First-principles data

We ran HSE06@PBE on mercury(I) tellurite (space group Pma2, orthorhombic) (remark: doubtful: the step to a band edge, which was taken from another method's bands, may not hold here) and found that its calculated band gap is 2.8 eV.